[HSE06] CuAu₃Mg (space group No. 15), neutral copper-on-magnesium antisite (CuMg), 30-atom host supercell, chemical potentials taken from the elemental phases (remark: doubtful: it includes the strain energy of another functional's geometry): defect formation energy = 1.2 eV
[r2SCAN+D4] SrZnBi2 (space group I4/mmm), neutral C interstitial, 32-atom cell, from the pure elements: defect formation energy = 4.4 eV
[r2SCAN] Ga₂PtRhTi₂ (space group No. 187), neutral titanium vacancy (VTi), 36-atom host supercell, chemical potentials taken from the elemental phases: defect formation energy = 2.3 eV
[PET-MAD-S 1.6 (machine-learned potential)] GaAgSc (space group No. 157), neutral gallium vacancy (VGa), 27-atom host supercell, chemical potentials taken from the elemental phases: defect formation energy = 2.0 eV
[HSE06] AlNb₁₄Ti (space group No. 123), neutral titanium-on-niobium antisite (TiNb) (site 2 of 5), 32-atom host supercell, chemical potentials taken from the elemental phases (remark: doubtful: it includes the strain energy of another functional's geometry): defect formation energy = 0.2 eV
[r2SCAN] MgPd4Zn2Ga (space group P4/mmm), neutral Ga vacancy, 32-atom cell, from the pure elements: defect formation energy = 1.5 eV
[rMS-RPBEl] Ga₂PdY₃Mg₃ (space group No. 157), neutral yttrium vacancy (VY), 27-atom host supercell, chemical potentials taken from the elemental phases (remark: doubtful: it includes the strain energy of another functional's geometry): defect formation energy = 3.4 eV
[PBEsol] NbTi₅C₃N₃ (space group No. 156), neutral titanium vacancy (VTi) (site 4 of 5), 48-atom host supercell, chemical potentials taken from the elemental phases: defect formation energy = 5.7 eV
[rVV10] VMo₃S₆Se₂ (space group No. 8), neutral sulfur vacancy (Vac(S)) (site 6 of 6), 24-atom host supercell, chemical potentials taken from the elemental phases: defect formation energy = 2.9 eV
[HSE06] NbTaO₅ (space group No. 5), neutral tantalum-on-niobium antisite (TaNb), 28-atom host supercell, chemical potentials taken from the elemental phases (remark: doubtful: it includes the strain energy of another functional's geometry): defect formation energy = -0.5 eV
[HSE06] AuIn₃Sn₂S₈ (space group No. 160), neutral tin vacancy (VSn) (4-fold site), 28-atom host supercell, chemical potentials taken from the elemental phases (remark: doubtful: it includes the strain energy of another functional's geometry): defect formation energy = 0.6 eV
[PET-OMat-S (machine-learned potential)] Ni₅PtSe₈ (space group No. 119), neutral nickel vacancy (VNi) (6-fold site), 28-atom host supercell, chemical potentials taken from the elemental phases: defect formation energy = 1.7 eV
[PBEsol] MoTa₆C₇ (space group No. 12), neutral tantalum vacancy (VTa) (site 1 of 3), 42-atom host supercell, chemical potentials taken from the elemental phases: defect formation energy = 4.1 eV
[SOGGA] SnRh₃ (space group No. 194), neutral tin-on-rhodium antisite (SnRh), Sn-rich environment, 24 atoms per supercell (remark: doubtful: it includes the strain energy of another functional's geometry): defect formation energy = -0.7 eV
[PBEsol] SnPb₂SeTe₂ (space group No. 1), neutral tellurium vacancy (VTe) (site 2 of 4), 24-atom host supercell, chemical potentials taken from the elemental phases: defect formation energy = 1.9 eV
[SevenNet-0 (machine-learned potential)] Rh₃Ir₅ (space group No. 65), neutral iridium vacancy (VIr) (site 3 of 3), Ir-rich environment, 32 atoms per supercell: defect formation energy = 1.5 eV